Simulation summary

DFT (r2SCAN) run on ordered Ba0.5Sr0.5O in I41/amd finished: magnetic moment = 0.0 μB per atom
DFT (r2SCAN) run on ScRbHBP2O9 in P-1 finished: E_f = -2.7 eV per atom